DFT results

| Crystal | Space group | System | Functional | Remark | Result |
|---|---|---|---|---|---|
| MoTi2S4Se2 | P-3m1 | on the lattice of MoSn2S4Se2 | r2SCAN+rVV10 | - | average nearest-neighbor distance ⟨dNN⟩ 2.492 Å; avg. NN distance at the Ti site (6 neighbors) 2.519 Å |
| CuAgN2C2O2 | P-1 | - | r2SCAN+D3(BJ) | - | average volume per atom 13.9 Å³ per atom |
| HfZr₇C₄As | No. 160 | - | MACE-MPA-0 (machine-learned potential) | without LO-TO splitting | ω_max(Γ) 491 cm-1 |
| KAsSeTe | No. 160 | - | PBEsol | - | heat of formation -0.48 eV per atom |
| VPd₅As | No. 123 | - | HSE06 | doubtful: the cell isn't fully relaxed | heat of formation -0.59 eV per atom |
| Cd₇Se₃Te₄ | No. 160 | - | MACE-MPA-0 (machine-learned potential) | - | average volume per atom 33.9 Å³ per atom |
| I3F | Cmc21 | - | r2SCAN | doubtful | conduction-band effective mass 0.55 m_e |
| C₂₂H₁₇N | No. 5 | at a pressure of 1 GPa | HSE06+D3 | - | calculated minimum direct band gap 3.694 eV |
| WPd6Au2 | C2/m | - | MACE-MPA-0 (machine-learned potential) | without LO-TO splitting | ω_max(Γ) 180 cm-1 |
| W3Cr3C2N4 | P3m1 | - | PBEsol+DMFT | - | largest lasting magnetic moment of any d shell in the paramagnetic regime 2.755 Bohr magnetons; maximum instantaneous local moment of a d shell 3.013 Bohr magnetons |
| ordered GeS₀.₂₅Se₀.₂₅Te₀.₅ | No. 121 | - | vdW-DF-C09 | - | average volume per atom 30.4 Å³ per atom |
| Lu2Se3 | R-3m | on the lattice of Lu2S3 | HSE06+D3(BJ) | - | strong optical absorption onset E_onset at 10 μm⁻¹ 2.912 eV; reflectivity at 589 nm 25.20 %; index of refraction n for 589 nm light 3.016; extinction coefficient κ (λ = 589 nm) 0.001; index of refraction n for 193 nm light 2.172; extinction coefficient κ (λ = 193 nm) 1.476 |
| CdAl2O4 | P-42m | - | r2SCAN | - | C33 183.3 GPa; C44 31.76 GPa; νH 0.345 |
| YFeC₂ | No. 129 | same cell size and shape as LuFeC₂ | PBEsol | - | average nearest-neighbor distance ⟨dNN⟩ 1.809 Å; avg. NN distance at the Y site (5 neighbors) 2.398 Å |
| LaYAl₂O₆ | No. 44 | at a pressure of 6 GPa | LAK | - | conduction-band effective mass 0.74 m_e |
| Hf3TiP4 | P-3m1 | - | HSE06 | - | D(E) averaged from about 0.4 eV below to about 0.4 eV above EF 0.236 states/eV per atom |